First-principles data

At the DFT (r2SCAN) level, a neutral In-on-P antisite (site 1 of 3) in In6N2P3Sb (Pm) (24-atom cell, from the pure elements) shows a formation energy of 2.6 eV.